DFT results

| Compound | Method | Result |
|---|---|---|
| 3C-SiC:NV⁻ (2.48% C-13, 1.8% Si-29) with one back Sn | r²SCAN hyperfine tensors in a cluster-correlation expansion | Ramsey time T2* 0.713 µs; Hahn-echo time T2 1.46 ms |
| NV⁻ center in diamond with 2.4% ¹³C under (−1, −1, 0)% strain | r²SCAN hyperfine tensors in a cluster-correlation expansion (single nuclei) | Ramsey time T2* 0.474 µs |